Simulation summary

| formula | system | theory | remark | ⁷¹Ga C_Q [MHz] | η (EFG) |
|---|---|---|---|---|---|
| melt-quenched amorphous InGaZnO₄ (quench rate 3 K/ps) | Ga atom (bonded to 5 O; 3.76 Å from the defect) at interstitial H (charge -1; as a hydroxyl; nearest metals Ga at 2.4 Å, Zn at 2.5 Å, Ga at 2.5 Å, Zn at 2.7 Å and Zn at 2.8 Å) | r2SCAN meta-GGA | such values missed their lab check; a learned potential made the glass; it may ionize in a larger cell; metals trap two of the electrons, and in HSE06 such forms are almost never as stable as charge +1; includes a lasting rearrangement of the glass | -9.7 | 0.58 |